HSE06 predicts that Bi$_{2}$In$_{6}$SbTe$_{2}$Se (Cm, no. 8) (remark: doubtful: the cell and its end members may not have kept one structure) has a ΔH$_{mix}$ relative to In$_{6}$Sb$_{3}$Te$_{2}$Se (C2/m) and In$_{6}$Bi$_{3}$Te$_{2}$Se (C2/m) of -0.458 meV per atom.